DFT results

a single Ir adatom at a close-packed step of Cu(100) by transition-state theory on r2SCAN+rVV10 (remark: this method missed its lab check on barriers; the adatom is metastable, as it's lower once it enters or rearranges the surface) -> Γ_hop per path for step descent at 25 °C 2.9e-18 s⁻¹, Γ_hop per path for step descent at 100 °C 3.3e-12 s⁻¹, Γ_hop per path for step descent at 250 °C 2.7e-05 s⁻¹, Γ_hop per path for step descent at 400 °C 0.18 s⁻¹
one adsorbed Rh atom at an A-type step (square microfacet) of Rh(111) with an alternating Rh–Al step edge by transition-state theory on RPBE with PBEsol's prefactor (remark: the same calculation in r2SCAN+rVV10 missed its lab check on barriers; the added element's arrangement is assumed) -> Γ_hop per path for step descent at 25 °C 4.3 s⁻¹, Γ_hop per path for step descent at 100 °C 950 s⁻¹, Γ_hop per path for step descent at 250 °C 450000 s⁻¹, Γ_hop per path for step descent at 400 °C 1.4e+07 s⁻¹